{"formula": "B1 sodium hydride", "case": "uniaxial strain ∥ [001]: +1.2%", "xc": "PBEsol", "electron band mass [m_0]": 0.46}
{"formula": "copper(I) selenide", "sg": "Pn-3m", "case": "at 1.5 gigapascals", "xc": "PBE", "electron band mass [m_0]": 0.35}
{"formula": "rhombohedral cadmium metastannate", "xc": "PBEsol", "electron band mass [m_0]": 0.17}
{"formula": "N4PbSi2", "sg": "P2_1/m", "xc": "r2SCAN", "electron band mass [m_0]": 0.43}
{"formula": "CuRbS3Th", "sg": "Cmcm", "xc": "PBEsol", "electron band mass [m_0]": 0.96}
{"formula": "BaCaO6Ti2", "sg": "Fm-3m", "xc": "r2SCAN", "electron band mass [m_0]": 0.61}
{"formula": "GeHfN8Si4", "sg": "Pm", "case": "+2.4% biaxial (001) strain at constant perpendicular cell length", "xc": "GFN1-xTB (tight binding)", "remark": "doubtful", "electron band mass [m_0]": 3.29}
{"formula": "Ge2InNbO6", "sg": "Amm2", "xc": "PBE", "electron band mass [m_0]": 0.83}
{"formula": "BiLi4Nb2O12Ta", "sg": "R3", "case": "uniaxial strain ∥ [0001]: -1.5%", "xc": "PBEsol", "electron band mass [m_0]": 2.30}
{"formula": "Cd5S4Se", "sg": "Cm", "case": "(010) in-plane biaxial strain of +1%", "xc": "PBEsol", "electron band mass [m_0]": 0.09}
{"formula": "CdMnSe2", "sg": "Cm", "xc": "PBEsol", "electron band mass [m_0]": 0.15}
{"formula": "Pb2ZrSnO6", "sg": "Pmm2", "case": "on the lattice of Pb2TiSnO6", "xc": "PBEsol", "electron band mass [m_0]": 0.32}
{"formula": "H-lanthanum borate", "case": "uniaxial strain ∥ [001]: -2%", "xc": "PBE+D3", "electron band mass [m_0]": 2.86}
{"formula": "F6KNaZn2", "sg": "Fm-3m", "case": "uniaxial strain ∥ [001]: +3%", "xc": "LAK", "electron band mass [m_0]": 0.47}
{"formula": "WO3", "sg": "P21/c", "xc": "TPSS", "remark": "doubtful", "electron band mass [m_0]": 0.39}
{"formula": "O6PbSrTiZr", "sg": "Pmm2", "xc": "PBE", "remark": "doubtful", "electron band mass [m_0]": 0.75}
{"formula": "scandium aluminate", "sg": "C2/m", "case": "using the ScGaO3 cell parameters", "xc": "PBE", "electron band mass [m_0]": 1.44}
{"formula": "tribarium tungstate", "sg": "R-3", "case": "(0001) in-plane biaxial strain of +1.6%", "xc": "PBEsol", "electron band mass [m_0]": 1.01}
{"formula": "Ge2Sc2Se5", "sg": "P-3m1", "xc": "LDA", "electron band mass [m_0]": 0.23}
{"formula": "tantalum pentoxide", "sg": "Pmm2", "case": "(001) in-plane biaxial strain of -2%", "xc": "r2SCAN+rVV10", "electron band mass [m_0]": 0.60}
{"formula": "MgSn2O5", "sg": "Cmcm", "xc": "PBEsol", "electron band mass [m_0]": 0.25}
{"formula": "Ti2N2O", "sg": "Cmc21", "xc": "LDA+U", "electron band mass [m_0]": 0.90}
{"formula": "CuLaSTe", "sg": "P2_1/c", "case": "(010) in-plane biaxial strain of -0.75%", "xc": "PBE+D3", "electron band mass [m_0]": 0.26}
{"formula": "GaInN4Y2", "sg": "I-4m2", "xc": "PBEsol", "electron band mass [m_0]": 0.21}
{"formula": "Ge3Se4Sn", "sg": "Pm", "case": "uniaxial strain ∥ [100]: -1%", "xc": "rev-vdW-DF2", "electron band mass [m_0]": 0.22}
{"formula": "Al5In2P7", "sg": "I-4m2", "xc": "PBEsol", "electron band mass [m_0]": 0.36}
{"formula": "BrMgNZn", "sg": "R3m", "case": "at 0.5 gigapascals", "xc": "LDA", "electron band mass [m_0]": 0.15}
{"formula": "GeSi5", "sg": "P3m1", "case": "-2% uniaxial strain along [0001]", "xc": "LDA", "electron band mass [m_0]": 0.28}
{"formula": "CdS2Zn", "sg": "P3m1", "case": "(0001) in-plane biaxial strain of +4.5%", "xc": "PBE", "electron band mass [m_0]": 0.13}
{"formula": "CaHf2O6Pb", "sg": "I-42m", "xc": "r2SCAN", "remark": "doubtful", "electron band mass [m_0]": 0.45}
{"formula": "GeSi13", "sg": "R3", "xc": "SCAN", "electron band mass [m_0]": 0.26}
{"formula": "NbO10Ta3", "sg": "Pm", "xc": "PBE", "remark": "doubtful", "electron band mass [m_0]": 0.48}